| Formula | Space group | Functional | 589 nm refractive index along an indicatrix axis inclined at 36° to a | Principal refractive index at 589 nm (axis inclined 53° to c) | Principal refractive index at 589 nm (axis inclined 49° to c) |
|---|---|---|---|---|---|
| C40H24S2 | P-1 | r²SCAN+rVV10 shifted to the HSE06 gap | 0.42 | 1.82 | 2.35 |